Simulation summary

Compound; System; Theory; Remark; NQCC C_Q for Ga-71 [MHz]
glassy InGaZnO4; "Ga atom (bonded to 5 O; 3.55 Å from the defect) at an O vacancy holding one H (charge +1; as H on metal; the missing O was bonded to 1 In, 1 Ga and 2 Zn; nearest metals Ga at 2.0 Å, Zn at 2.2 Å, Zn at 2.4 Å, In at 3.0 Å and Ga at 3.1 Å)"; LAK on r2SCAN geometries; "such values missed their lab check; a learned potential made the glass"; -25.8